Calculated properties

Calculations on RbK3F8 in No. 71 with hybrid DFT (HSE06) (remark: doubtful: the cell and its end members may not have kept one structure) yield an energy of mixing ΔE_mix (reference states: RbF2 and KF2, both in space group I4/mmm) of 2.803 meV per atom.